Calculated properties

1. Zn2PbGeO6 (R3, no. 146): MACE-MPA-0 (machine-learned potential) minimum optical phonon frequency ω_min at the Γ point (imaginary modes negative) 100.5 cm⁻¹
2. Hf3Nb5N8 (Fmm2, no. 42), +1.5% biaxial strain in the (001) plane: GGA-PBEsol theoretical band gap 0.00 eV